DFT results

Mg5Sn2Si2 [Cmce]
functional: r²SCAN
interband ε2 (0.5 eV): 44
interband ε2 (0.75 eV): 33
interband ε2 (1 eV): 27
interband ε2 (1.25 eV): 26
interband ε2 (1.5 eV): 37
interband ε2 (2 eV): 31

CsMg4Pb2 [R-3m]
functional: r²SCAN
interband ε2 (3 eV): 14
interband ε2 (5 eV): 2.1

BaMg4Ge2 [P42/mnm]
functional: r²SCAN
interband ε2 (3 eV): 15
interband ε2 (5 eV): 5.2

La6SnAs2Se3 [C2/m]
functional: r²SCAN+rVV10
interband ε2 (3 eV): 7.1
interband ε2 (5 eV): 7.4

TiV2B [Cmcm]
functional: r²SCAN
interband ε2 (3 eV): 19
interband ε2 (5 eV): 9.8

NaMo3S3 [P63/m]
functional: r²SCAN
interband ε2 (0.5 eV): 0.00
interband ε2 (0.75 eV): 0.00
interband ε2 (1 eV): 0.01
interband ε2 (1.25 eV): 0.06
interband ε2 (1.5 eV): 2.5
interband ε2 (2 eV): 4.2

YRh3C [Pm-3m]
functional: r²SCAN
interband ε2 (3 eV): 16
interband ε2 (5 eV): 12

YScAg [I4mm]
functional: r²SCAN
interband ε2 (0.5 eV): 54
interband ε2 (0.75 eV): 31
interband ε2 (1 eV): 21
interband ε2 (1.25 eV): 21
interband ε2 (1.5 eV): 16
interband ε2 (2 eV): 18

Mn2CoGaC [P4/mmm]
functional: r²SCAN
interband ε2 (3 eV): 13
interband ε2 (5 eV): 11

Ba2Rh3IrSn4 [P-4m2]
functional: r²SCAN
interband ε2 (3 eV): 7.2
interband ε2 (5 eV): 6.4

UN [R-3m]
functional: r²SCAN
interband ε2 (3 eV): 6.5
interband ε2 (5 eV): 9.7

YScP2 [R-3m]
functional: r²SCAN
interband ε2 (3 eV): 10
interband ε2 (5 eV): 8.4

Ni3PdTe8 [C2/m]
functional: r²SCAN+rVV10
interband ε2 (3 eV): 8.3
interband ε2 (5 eV): 5.4

Ti4TaCo [Cmmm]
functional: r²SCAN
interband ε2 (0.5 eV): 83
interband ε2 (0.75 eV): 51
interband ε2 (1 eV): 35
interband ε2 (1.25 eV): 27
interband ε2 (1.5 eV): 26
interband ε2 (2 eV): 24

Hf4SiN3 [P63/mmc]
functional: r²SCAN
interband ε2 (3 eV): 6.0
interband ε2 (5 eV): 5.0

Ni12SiSb3 [P4/mmm]
functional: r²SCAN
interband ε2 (0.5 eV): 32
interband ε2 (0.75 eV): 24
interband ε2 (1 eV): 45
interband ε2 (1.25 eV): 49
interband ε2 (1.5 eV): 45
interband ε2 (2 eV): 21

SrNb3S6 [P63/mcm]
functional: r²SCAN
interband ε2 (3 eV): 8.5
interband ε2 (5 eV): 10

Ta4AuZnC2 [P-6m2]
functional: r²SCAN
interband ε2 (3 eV): 15
interband ε2 (5 eV): 7.9

Pt4B3 [C2/c]
functional: r²SCAN
interband ε2 (0.5 eV): 78
interband ε2 (0.75 eV): 43
interband ε2 (1 eV): 31
interband ε2 (1.25 eV): 27
interband ε2 (1.5 eV): 28
interband ε2 (2 eV): 21

YCuZn3 [Cmcm]
functional: r²SCAN
interband ε2 (0.5 eV): 78
interband ε2 (0.75 eV): 44
interband ε2 (1 eV): 25
interband ε2 (1.25 eV): 18
interband ε2 (1.5 eV): 11
interband ε2 (2 eV): 6.1

LuPu2O6 [Immm]
functional: r²SCAN+U
interband ε2 (3 eV): 3.0
interband ε2 (5 eV): 4.4

Y3Mg3PdCuAl [P-6]
functional: r²SCAN
interband ε2 (3 eV): 7.6
interband ε2 (5 eV): 6.9

HfTa6Sn6 [P6/mmm]
functional: r²SCAN
interband ε2 (3 eV): 17
interband ε2 (5 eV): 14

Ca3ScHf2As6 [C2/m]
functional: r²SCAN
interband ε2 (0.5 eV): 15
interband ε2 (0.75 eV): 11
interband ε2 (1 eV): 5.8
interband ε2 (1.25 eV): 9.0
interband ε2 (1.5 eV): 14
interband ε2 (2 eV): 13

Mg2In3Ga4 [P-1]
functional: r²SCAN
interband ε2 (3 eV): 10
interband ε2 (5 eV): 1.9

YMg3Ir [P21/m]
functional: r²SCAN
interband ε2 (3 eV): 10
interband ε2 (5 eV): 5.1

CaYMgAl [F-43m]
functional: r²SCAN
interband ε2 (0.5 eV): 34
interband ε2 (0.75 eV): 75
interband ε2 (1 eV): 24
interband ε2 (1.25 eV): 20
interband ε2 (1.5 eV): 19
interband ε2 (2 eV): 19

NbVMo [I4mm]
functional: r²SCAN
interband ε2 (0.5 eV): 86
interband ε2 (0.75 eV): 57
interband ε2 (1 eV): 58
interband ε2 (1.25 eV): 36
interband ε2 (1.5 eV): 31
interband ε2 (2 eV): 30

Pt7CuGe2 [I4/mmm]
functional: r²SCAN
interband ε2 (0.5 eV): 102
interband ε2 (0.75 eV): 79
interband ε2 (1 eV): 47
interband ε2 (1.25 eV): 30
interband ε2 (1.5 eV): 23
interband ε2 (2 eV): 20

BaRh2Zn3 [Cmcm]
functional: r²SCAN
interband ε2 (0.5 eV): 60
interband ε2 (0.75 eV): 47
interband ε2 (1 eV): 44
interband ε2 (1.25 eV): 31
interband ε2 (1.5 eV): 27
interband ε2 (2 eV): 16

HfRh4Zn3 [R-3m]
functional: r²SCAN
interband ε2 (0.5 eV): 51
interband ε2 (0.75 eV): 27
interband ε2 (1 eV): 22
interband ε2 (1.25 eV): 23
interband ε2 (1.5 eV): 21
interband ε2 (2 eV): 21

Ni2SnP [Pnma]
functional: r²SCAN
interband ε2 (3 eV): 13
interband ε2 (5 eV): 9.6